Simulation summary

DFT (PBEsol) gives H on O's site in a stack of monoclinic HfO2(010) between TiN(001) electrodes (1.8 Å from the electrode's outer plane at interface 1, at a site bonded to 3 Hf + 1 Ti, 9.4×10¹³ per cm²) (remark: one site in one model; not checked against measurements) a defect formation energy for electrons exchanged with the electrode Fermi level, with respect to H$_2$ and O$_2$ molecules of 4.81 eV.